Calculated properties

Q: What does r²SCAN give for the complex formed by N substituting for O and a Si antisite on the Hf site (N_O–Si_Hf) in zircon-type HfSiO4 (charge state +1) (remark: such values missed their lab check, which had only other elements)?
A: The Hf 4f initial-state CLS (binding-energy scale, perfect-crystal reference) of one atom at a distance of 3.0 Å from the defect centre is 0.21 eV and the Hf 4f initial-state CLS (binding-energy scale, perfect-crystal reference) of one atom at a distance of 5.6 Å from the defect centre is 0.66 eV.

Q: What does r²SCAN give for the complex formed by Al substituting for Hf and W substituting for Hf (Al_Hf–W_Hf) in monoclinic HfO2 (charge state +1) (remark: such values missed their lab check, which had only other elements)?
A: The Hf 4f initial-state CLS (binding-energy scale, perfect-crystal reference) of one atom at a distance of 3.1 Å from the defect centre is 0.49 eV, the Hf 4f initial-state CLS (binding-energy scale, perfect-crystal reference) of one atom at a distance of 4.2 Å from the defect centre is 0.03 eV and the Hf 4f initial-state CLS (binding-energy scale, perfect-crystal reference) of one atom at a distance of 5.2 Å from the defect centre is 0.40 eV.